Simulation summary

r2SCAN predicts that LaPtAl6 (P4/mmm) has an unscreened plasma energy of the conduction electrons of 4.23 eV, a minimum Drude plasma frequency over polarization directions of 3.71 eV, a lowest plasmon frequency of 14.80 eV, a fraction of incident sunlight absorbed by an opaque specimen of 41 %, a VLT (10 nm film) of 20 % and a spectral extent of optical hyperbolicity of 0.00 eV. r2SCAN predicts that orthorhombic Ga2ZnNi5 (Cmmm) has an unscreened plasma energy of the conduction electrons of 3.19 eV, a minimum Drude plasma frequency over polarization directions of 2.65 eV, a lowest plasmon frequency of 17.06 eV, a −ε′/ε″ (633 nm) of 0.61, a fraction of incident sunlight absorbed by an opaque specimen of 36 % and a VLT (10 nm film) of 28 %. r2SCAN gives Rh6CuZn (C2/m) an unscreened plasma energy of the conduction electrons of 4.40 eV, a minimum Drude plasma frequency over polarization directions of 3.35 eV, a lowest plasmon frequency of 23.65 eV, a −ε′/ε″ (633 nm) of 0.61, a fraction of incident sunlight absorbed by an opaque specimen of 25 % and a VLT (10 nm film) of 10 %. r2SCAN gives Fe2Co4Zn2C (I4/mmm) an unscreened plasma energy of the conduction electrons of 3.70 eV, a minimum Drude plasma frequency over polarization directions of 3.52 eV, a lowest plasmon frequency of 16.17 eV, a −ε′/ε″ (633 nm) of 0.14, a fraction of incident sunlight absorbed by an opaque specimen of 43 % and a VLT (10 nm film) of 27 %. r2SCAN predicts that orthorhombic ZnLa2Si3 (Fmmm) has an unscreened plasma energy of the conduction electrons of 2.67 eV, a minimum Drude plasma frequency over polarization directions of 2.14 eV, a lowest plasmon frequency of 13.82 eV, a fraction of incident sunlight absorbed by an opaque specimen of 46 %, a VLT (10 nm film) of 31 % and a spectral extent of optical hyperbolicity of 0.00 eV. r2SCAN gives zircon-type CrEuO4 an unscreened plasma energy of the conduction electrons of 0.95 eV, a minimum Drude plasma frequency over polarization directions of 0.89 eV, a lowest plasmon frequency of 7.96 eV, a fraction of incident sunlight absorbed by an opaque specimen of 83 %, a VLT (10 nm film) of 86 % and a spectral extent of optical hyperbolicity of 0.00 eV. r2SCAN predicts that tetragonal Al4Au3AgCa2 (P-4m2) has an unscreened plasma energy of the conduction electrons of 5.18 eV, a minimum Drude plasma frequency over polarization directions of 3.15 eV, a lowest plasmon frequency of 8.60 eV, a −ε′/ε″ (633 nm) of 1.0, a fraction of incident sunlight absorbed by an opaque specimen of 28 % and a VLT (10 nm film) of 34 %. r2SCAN predicts that rhombohedral Pd6Sc2B (R-3m) has an unscreened plasma energy of the conduction electrons of 3.08 eV, a minimum Drude plasma frequency over polarization directions of 2.66 eV, a lowest plasmon frequency of 9.73 eV, a fraction of incident sunlight absorbed by an opaque specimen of 45 %, a VLT (10 nm film) of 13 % and a spectral extent of optical hyperbolicity of 0.00 eV. r2SCAN gives hexagonal Zn2Hf (P63/mmc) an unscreened plasma energy of the conduction electrons of 3.04 eV, a minimum Drude plasma frequency over polarization directions of 2.18 eV, a lowest plasmon frequency of 14.26 eV, a −ε′/ε″ (633 nm) of 0.07, a fraction of incident sunlight absorbed by an opaque specimen of 46 % and a VLT (10 nm film) of 33 %. r2SCAN predicts that SrZn2InGe (I4mm) has an unscreened plasma energy of the conduction electrons of 4.72 eV, a minimum Drude plasma frequency over polarization directions of 2.97 eV, a lowest plasmon frequency of 12.29 eV, a fraction of incident sunlight absorbed by an opaque specimen of 44 %, a VLT (10 nm film) of 20 % and a spectral extent of optical hyperbolicity of 0.49 eV. r2SCAN gives antiperovskite SnFe3C (Pm-3m) an unscreened plasma energy of the conduction electrons of 2.15 eV, a fraction of incident sunlight absorbed by an opaque specimen of 50 %, a VLT (10 nm film) of 27 % and an average interband dielectric loss factor ε″ over the 800–2500 nm band of 29. r2SCAN predicts that orthorhombic ZnIr2Ta (Pmmm) has an unscreened plasma energy of the conduction electrons of 6.09 eV, a minimum Drude plasma frequency over polarization directions of 3.13 eV, a lowest plasmon frequency of 14.72 eV, a fraction of incident sunlight absorbed by an opaque specimen of 43 %, a VLT (10 nm film) of 20 % and a spectral extent of optical hyperbolicity of 0.39 eV. r²SCAN+rVV10 gives orthorhombic GaY4Te3 (Cmmm) an unscreened plasma energy of the conduction electrons of 3.30 eV, a minimum Drude plasma frequency over polarization directions of 3.23 eV, a lowest plasmon frequency of 15.50 eV, a fraction of incident sunlight absorbed by an opaque specimen of 61 %, a VLT (10 nm film) of 52 % and a spectral extent of optical hyperbolicity of 0.00 eV. r2SCAN gives tetragonal ZnPd2Mn (I4/mmm) an unscreened plasma energy of the conduction electrons of 3.52 eV, a minimum Drude plasma frequency over polarization directions of 3.40 eV, a −ε′/ε″ (633 nm) of 0.15, a fraction of incident sunlight absorbed by an opaque specimen of 37 %, a VLT (10 nm film) of 17 % and a spectral extent of optical hyperbolicity of 0.00 eV. r2SCAN predicts that tetragonal PdHf2Si2 (P4/mbm) has an unscreened plasma energy of the conduction electrons of 2.82 eV, a minimum Drude plasma frequency over polarization directions of 2.61 eV, a lowest plasmon frequency of 18.92 eV, a fraction of incident sunlight absorbed by an opaque specimen of 48 %, a VLT (10 nm film) of 27 % and a spectral extent of optical hyperbolicity of 0.00 eV. r2SCAN predicts that Y6PdCu5 (Cmmm) has an unscreened plasma energy of the conduction electrons of 4.59 eV, a minimum Drude plasma frequency over polarization directions of 4.48 eV, a lowest plasmon frequency of 11.97 eV, a −ε′/ε″ (633 nm) of 0.45, a fraction of incident sunlight absorbed by an opaque specimen of 38 % and a VLT (10 nm film) of 51 %. r2SCAN predicts that Zn17Ga2 (R-3m) has an unscreened plasma energy of the conduction electrons of 6.06 eV, a minimum Drude plasma frequency over polarization directions of 5.94 eV, a lowest plasmon frequency of 12.12 eV, a −ε′/ε″ (633 nm) of 1.2, a fraction of incident sunlight absorbed by an opaque specimen of 16 % and a VLT (10 nm film) of 10 %. r2SCAN predicts that tetragonal AuPd2Ti (P4/mmm) has an unscreened plasma energy of the conduction electrons of 4.10 eV, a minimum Drude plasma frequency over polarization directions of 4.02 eV, a lowest plasmon frequency of 9.76 eV, a fraction of incident sunlight absorbed by an opaque specimen of 45 %, a VLT (10 nm film) of 17 % and a spectral extent of optical hyperbolicity of 0.00 eV. r2SCAN predicts that orthorhombic Au3Pt2Ba3 (Cmcm) has an unscreened plasma energy of the conduction electrons of 2.30 eV, a minimum Drude plasma frequency over polarization directions of 1.53 eV, a lowest plasmon frequency of 8.04 eV, a fraction of incident sunlight absorbed by an opaque specimen of 56 %, a VLT (10 nm film) of 39 % and a spectral extent of optical hyperbolicity of 0.00 eV. r2SCAN gives orthorhombic Ga5Ag7La (Imm2) an unscreened plasma energy of the conduction electrons of 4.02 eV, a minimum Drude plasma frequency over polarization directions of 3.80 eV, a lowest plasmon frequency of 10.98 eV, a −ε′/ε″ (633 nm) of 0.82, a fraction of incident sunlight absorbed by an opaque specimen of 28 % and a VLT (10 nm film) of 22 %. r2SCAN predicts that MgGa2Bi (P4/mmm) has an unscreened plasma energy of the conduction electrons of 7.66 eV, a minimum Drude plasma frequency over polarization directions of 7.53 eV, a lowest plasmon frequency of 13.32 eV, a −ε′/ε″ (633 nm) of 0.71, a fraction of incident sunlight absorbed by an opaque specimen of 22 % and a VLT (10 nm film) of 12 %. r2SCAN predicts that tetragonal AlSr8 (I4/mmm) has an unscreened plasma energy of the conduction electrons of 2.27 eV, a lowest plasmon frequency of 8.39 eV, a −ε′/ε″ (633 nm) of 0.87, a fraction of incident sunlight absorbed by an opaque specimen of 37 %, a VLT (10 nm film) of 51 % and a spectral extent of optical hyperbolicity of 0.00 eV. r2SCAN gives orthorhombic ZnRhNb14 (Cmmm) an unscreened plasma energy of the conduction electrons of 4.86 eV, a minimum Drude plasma frequency over polarization directions of 4.12 eV, a lowest plasmon frequency of 11.79 eV, a −ε′/ε″ (633 nm) of 0.38, a fraction of incident sunlight absorbed by an opaque specimen of 31 % and a VLT (10 nm film) of 18 %. r2SCAN gives orthorhombic Ga2ZnLa (Cmcm) an unscreened plasma energy of the conduction electrons of 4.24 eV, a minimum Drude plasma frequency over polarization directions of 3.55 eV, a lowest plasmon frequency of 13.14 eV, a −ε′/ε″ (633 nm) of 0.07, a fraction of incident sunlight absorbed by an opaque specimen of 38 % and a VLT (10 nm film) of 16 %. r2SCAN gives tetragonal Zn5IrRh2 (I4/mmm) an unscreened plasma energy of the conduction electrons of 4.60 eV, a minimum Drude plasma frequency over polarization directions of 4.13 eV, a lowest plasmon frequency of 13.43 eV, a −ε′/ε″ (633 nm) of 0.15, a fraction of incident sunlight absorbed by an opaque specimen of 38 % and a VLT (10 nm film) of 23 %. r2SCAN gives CaNiIn4 (Cmcm) an unscreened plasma energy of the conduction electrons of 5.12 eV, a minimum Drude plasma frequency over polarization directions of 4.23 eV, a lowest plasmon frequency of 11.77 eV, a −ε′/ε″ (633 nm) of 0.49, a fraction of incident sunlight absorbed by an opaque specimen of 32 % and a VLT (10 nm film) of 21 %. r2SCAN predicts that cubic CuPdYLa (F-43m) has an unscreened plasma energy of the conduction electrons of 4.71 eV, a lowest plasmon frequency of 11.38 eV, a fraction of incident sunlight absorbed by an opaque specimen of 42 %, a VLT (10 nm film) of 37 % and an average interband dielectric loss factor ε″ over the 800–2500 nm band of 23. r²SCAN+rVV10 gives monoclinic La4SiPTe2 (P2/m) an unscreened plasma energy of the conduction electrons of 3.03 eV, a minimum Drude plasma frequency over polarization directions of 2.77 eV, a lowest plasmon frequency of 0.85 eV, a transparency window width above the plasmon energy of 0.00 eV, a fraction of incident sunlight absorbed by an opaque specimen of 67 % and a VLT (10 nm film) of 53 %. r2SCAN gives tetragonal IrSc2Si2 (P4/mbm) an unscreened plasma energy of the conduction electrons of 3.34 eV, a minimum Drude plasma frequency over polarization directions of 2.96 eV, a lowest plasmon frequency of 18.54 eV, a fraction of incident sunlight absorbed by an opaque specimen of 53 %, a VLT (10 nm film) of 28 % and a spectral extent of optical hyperbolicity of 0.00 eV. r2SCAN predicts that tetragonal Sn3ZnAu4Ca2 (P-4m2) has an unscreened plasma energy of the conduction electrons of 5.24 eV, a lowest plasmon frequency of 11.15 eV, a −ε′/ε″ (633 nm) of 0.22, a fraction of incident sunlight absorbed by an opaque specimen of 37 %, a VLT (10 nm film) of 28 % and a spectral extent of optical hyperbolicity of 0.00 eV. r2SCAN gives orthorhombic PtRhFeTa (Pmmm) an unscreened plasma energy of the conduction electrons of 4.19 eV, a fraction of incident sunlight absorbed by an opaque specimen of 43 %, a VLT (10 nm film) of 10 %, a spectral extent of optical hyperbolicity of 0.00 eV and an average interband dielectric loss factor ε″ over the 800–2500 nm band of 20. r2SCAN predicts that tetragonal ZnIr2TiLa (I-4m2) has an unscreened plasma energy of the conduction electrons of 3.20 eV, a minimum Drude plasma frequency over polarization directions of 3.08 eV, a lowest plasmon frequency of 11.70 eV, a fraction of incident sunlight absorbed by an opaque specimen of 43 %, a VLT (10 nm film) of 18 % and a spectral extent of optical hyperbolicity of 0.00 eV.